DFT results

With LDA, we obtain for a neutral As vacancy (site 2 of 2) in In5N2PAs2 (Cm) (30-atom cell, from the pure elements) (remark: doubtful: it includes the strain energy of another functional's geometry) a defect formation energy of 1.2 eV.
Calculations on Ti₃Se₄STe (Cm) with vdW-DF-cx (remark: doubtful: it includes the strain energy of another functional's geometry) yield a ΔH_mix relative to Ti₃S₅Te (P31m) and Ti₃Se₅Te (P31m) of -1.003 meV per atom.